First-principles data

monoclinic Mg<sub>2</sub>SiTe<sub>3</sub>Se (Cm) by HLE16 => average high-frequency dielectric constant 4.711, polarization-averaged long-wavelength refractive index 2.171
trigonal SnNbHfC (P-3m1) by r²SCAN+SOC => density of electronic states g(E) within roughly 0.2 eV on either side of the Fermi level 0.341 states/eV per atom
HgGa2Se4 (P-42m) by TM => calculated electronic band gap 1.0 eV; vs measured: HgGa2Se4 (I-4): band gap 1.95 eV (300 K, unpolarized, optical absorption)
BiAlSe3 (R3m) by MACE-MPA-0+D3(BJ) (machine-learned potential) (remark: without LO-TO splitting) => top zone-centre optical mode 307 cm-1
orthorhombic ordered Sc<sub>0.25</sub>Ga<sub>0.25</sub>Al<sub>0.5</sub>N (Cmmm), uniaxial strain ε = +1.2% along [100] by r²SCAN => unit-cell edge length a 6.029 Å, length of lattice vector b 8.369 Å, lattice parameter c 3.007 Å, density 4.918 g cm⁻³, ⟨d<sub>NN</sub>⟩ 2.080 Å, shortest center-to-vertex distance in the Ga coordination polyhedron 2.042 Å
monoclinic Ga<sub>3</sub>AgLa<sub>2</sub> (Cm) by r²SCAN => mean distance between the gallium site and the 10 closest atoms 3.089 Å
trigonal Ag<sub>2</sub>LaCaAs<sub>2</sub> (P-3m1), using the CaLaPd<sub>2</sub>As<sub>2</sub> cell parameters by r²SCAN+SOC => density of electronic states g(E) within roughly 0.2 eV on either side of the Fermi level 0.312 states/eV per atom
rhombohedral ordered SrS<sub>0.5</sub>Se<sub>0.5</sub> (R3m) by GGA-PBEsol => calculated electronic band gap 2.2 eV
orthorhombic AlGaCaSe<sub>4</sub> (Cmcm) by r²SCAN => ΔH<sub>f</sub> -1.2 eV per atom
hexagonal Al<sub>4</sub>MgSr (P6/mmm) by PET-MAD-S 1.6 (machine-learned potential) => stiffness matrix element C44 26.31 GPa, VRH Poisson's ratio 0.247, longitudinal sound velocity v<sub>l</sub> (polycrystalline) 5.520 km/s, transverse wave speed c<sub>T</sub> in a polycrystalline solid 3.199 km/s, Debye temperature from elastic constants 375.2 K
monoclinic SnF<sub>2</sub>Cl<sub>2</sub> (P2/c), at 4.5 GPa by HSE06+D3(BJ) (remark: without LO-TO splitting) => top zone-centre optical mode 512 cm-1
Mg2ZnO3 (P3m1), at 6 GPa by r²SCAN => calculated min. direct gap 2.638 eV
monoclinic TaRbSBr<sub>4</sub> (C2) by rVV10 => Debye temperature from elastic constants 136.0 K
rhombohedral ZnCuSr<sub>2</sub> (R3m) by r²SCAN => density of electronic states g(E) within roughly 0.2 eV on either side of the Fermi level 0.662 states/eV per atom, average Fermi velocity 5.231 10⁵ m/s
tetragonal PtTiSc<sub>2</sub>N (P4/mmm) by r²SCAN => ΔH<sub>f</sub> -1.4 eV per atom
tetragonal CuWHf (P4/nmm) by HSE12 => lowest zone-centre optic mode frequency (negative when imaginary) 76.87 cm-1